First-principles data

TASK predicts that one O atom replacing C in the vicinity of the SiO₂/4H-SiC(11-20) interface (2.5 Å into the 4H-SiC from interface 1) (remark: one site in one model; the same calculation in HSE06 missed its lab check) has a +1/0 trap level above the valence band edge of 4H-SiC of 0.98 eV.